Computed values

Zr3PtB3 (C2/m) by r²SCAN => magnetic moment 0.00 μ_B/atom
Sn2Co4Ti2HfSb (121) surface (Imm2) by GGA-PBEsol => surface formation energy 1.99 J/m²
zinc beryllium molybdenum nitride ZnBeMo2N4 (P3m1) by HSE => theoretical bandgap energy 1.01 eV
tungsten iron phosphide WFe5P3 (Amm2) by r²SCAN with spin-orbit coupling, self-consistent => self-consistent r2SCAN magnetocrystalline anisotropy constant K 1.60 MJ/m³, self-consistent r2SCAN magnetic anisotropy energy per magnetic atom 0.216 meV
CaVO3 (P21/c) by r²SCAN+U => formation energy -2.95 eV per atom
cobalt gallium antimonide CoGaSb2 (P212121) by r²SCAN+rVV10 => magnetic moment 0.00 μ_B/atom
nickel indium oxide NiIn3O6 (Pcca) by r²SCAN+U (remark: the magnetic order is undecided) => maximum local magnetic moment 1.64 μ_B, saturation magnetisation μ_0M_s 0.10 T, lowest energy among non-FM spin configurations, referenced to FM 0.0 meV per magnetic atom
PtGeF8 (Pc), no spin by r²SCAN+rVV10 => volume per atom 11.9 Å3/atom
thallium silver cadmium oxide TlAgCd2O4 (P4/mmm) by r²SCAN => volume per atom 13.4 Å3/atom
strontium rhodium germanide SrRh2Ge4 (Pm) by r²SCAN => density ρ 6.81 g/cm3, energy above the lowest-energy combination of other phases 29 meV atom⁻¹, cohesion energy 4.61 eV per atom, density of states at the Fermi level 0.21 per eV per atom
zinc molybdenum oxide Zn3MoO5 (P1) by r²SCAN (remark: the magnetic order is undecided) => maximum local magnetic moment 0.70 μ_B, saturation magnetisation μ_0M_s 0.00 T
manganese palladium boride Mn2Pd2B (P4/mmm), (111) surface plane by r²SCAN => surface formation energy 0.90 J/m²
SbAs (C2/m) by r²SCAN+rVV10 => elastic shear modulus 17 GPa, modulus of elasticity 42 GPa
indium vanadium selenide In7V4Se14 (P3), double counting: fixed, bands: pbesol, kelvin: 600 by PBEsol+DMFT at 600 K with a fixed double counting, paramagnetic => paramagnetic DMFT band gap 0.0 eV, m*/m_band (DMFT) 2.30, γ per formula unit (DMFT) 119.9 mJ/(mol K²), maximum persistent local magnetic moment along one axis in the paramagnetic state (DMFT) 1.23 μ_B, max. local √⟨m_z²⟩ (DMFT) 2.12 μ_B
zinc cobalt oxide Zn2Co3O8 (P63mc) by r²SCAN+U => formation energy -1.18 eV per atom
Mn-Ni-Ir-Ga compound Mn4NiIr2Ga (I-4m2) by r²SCAN => elastic shear modulus 85 GPa, modulus of elasticity 217 GPa